First-principles data

Formula, Symmetry, Functional, Bulk modulus [GPa]
Cu6MgAl, Fm-3m, EAM (force field), 107
Mg2LaTaO6, #14, DFT-PBEsol, 151
Ba2CN2BrCl, Cm, SevenNet-0+D3(BJ) (machine-learned potential), 33
Mg2Cd3S2Te3, #44, DFT-PBEsol, 45
MoSiB4, #71, PET-OMat-S (machine-learned potential), 231
InZnF3, #221, PET-MAD-S 1.6 (machine-learned potential), 86
CsRhS2, #166, PET-MAD-S 1.6 (machine-learned potential), 70
NbRu3Si4, #146, DFT-PBEsol, 221
Sn3P4, #215, MACE-MPA-0 (machine-learned potential), 41
W3Nb, #40, SevenNet-l3i5 (machine-learned potential), 273
PbMgSnHgTe4, #10, DFT-PBEsol, 48
In2Ga2P3Sb, Cmm2, DFT-PBEsol, 65